[DFT (PBEsol)] ordered In₀.₇₅Al₀.₂₅P₀.₇₅Sb₀.₂₅ [Cm], P_Al⁰, 32-atom supercell, referenced to the pure elements: defect formation enthalpy ΔHf = 2.07 eV
[r2SCAN meta-GGA] lead dioxide [Pnma]: unit cell dimension a = 8.085 Å, b-axis lattice constant = 3.513 Å, cell parameter along the c axis = 5.633 Å, density = 9.932 g/cm3, mean distance to the closest neighbouring atom = 2.211 Å, minimum interatomic distance = 2.200 Å; vs experimental value: PbO2 (phase not stated): density 9375 kg/m³ (tetragonal)
[r2SCAN meta-GGA] MoFe2Pt3 [P4/mmm], (110) surface, 3.8 Å film: work function Φ = 4.91 eV
[rVV10] ClS₅Se₆Sn₄Zr₂ [Cm], distant pair: energy of the pair relative to the two isolated defects = 0.361 eV
[HSE06 hybrid DFT] calcium hafnate(11-20) slab [R-3], 8.3 Å thick: calculated direct band gap = 5.278 eV
[r2SCAN+SOC] Sr2IrIn2 [C2/m]: density of electronic states g(E) within roughly 0.4 eV on either side of the Fermi level = 0.627 states/eV per atom
[r2SCAN meta-GGA] CoHfMoTi [F-43m], Hf_Co⁰, 32-atom host supercell: density of electronic states g(E) within roughly 0.4 eV on either side of the Fermi level = 0.641 states/eV per atom
[r2SCAN meta-GGA] AgAu₈(110) slab [I4/mmm], 12.2 Å thick: density of electronic states g(E) within roughly 0.2 eV on either side of the Fermi level = 0.289 states/eV per atom